DFT results

Crystal, Symmetry, System, Method, Remark, Result
wurtzite GaN, P63mc, "interstitial N, charge 0, spin 1/2, about Cs symmetry, nucleus: N with 1 N at 1.34 Å and 2 Ga at 1.89 Å, part of the defect, 1.34 Å from the atom with the most spin", r2SCAN on HSE06 geometries, -, quadrupole coupling eQVzz/h of ¹⁴N -5.17 MHz; net spin on the atom (in its Voronoi cell) 0.197 electrons
Si dangling bond (backed by three O) with added H near the interface of SiO2 on Si(001) (model 3), -, "z = 3.6 Å into amorphous SiO2, with z = 0 at interface 2", HISS, one site in one model; shallow levels aren't counted; a lower structure may be missing, stable charge across the gap of Si 0.00 e